formula; system; theory; remark; log10 of the rate constant of the reaction from the adsorbed state in s⁻¹ (250 °C)
methylated a-SiO2 (SiOCH model) with 2.8 Si-CH3 and 1.4 OH per nm²; "reaction [C4H12NSi]* + RuCpEt(CO)2 → [C4H12NSi]Ru(C5H5)Et(CO)* + CO (RuCpEt(CO)2 = dicarbonyl(cyclopentadienyl)(ethyl)ruthenium) at a full inhibitor layer of bis(dimethylamino)dimethylsilane (bound by SiMe2(NMe2)2 + H* → SiC4H12N* + C2H7N; 0.7 per nm²), surface cell area 1.45 nm², p = 10 Pa"; transition-state theory on HSE06-D3(BJ)//r2SCAN+rVV10; "not checked against measurements; from a constrained structure, not a true saddle; one patch of a glass that a learned potential made; the slab may have a lower form; with estimated vibrations"; -12.8